- solid Ru(C14H20Si2) (C14H20Si2 has SMILES C[Si](C)(c1ccc[cH-]1)[Si](C)(C)[c-]1cccc1), molecular crystal, space group P21/c, 4 formula units per primitive cell, hypothetical packing copied from the Os analogue: r²SCAN+rVV10//rev-vdW-DF2 (remark: the same calculation in rev-vdW-DF2 missed its lab check on differences between like compounds) static-lattice sublimation energy 119.0 kJ/mol, molar enthalpy of sublimation at T = 298 K, taken as the electronic sublimation energy minus 2RT 114.0 kJ/mol
- solid Ta(tBu-amd)2(NtBu)F, molecular solid, space group P21/c, 4 f.u. per primitive cell, ordered approximation to the disordered crystal: r²SCAN-D4//rev-vdW-DF2 (remark: the same calculation in rev-vdW-DF2 missed its lab check on differences between like compounds) static-lattice sublimation energy 123.2 kJ/mol, molar enthalpy of sublimation at T = 298 K, taken as the electronic sublimation energy minus 2RT 118.2 kJ/mol, D4 dispersion contribution to the static sublimation energy 86.2 kJ/mol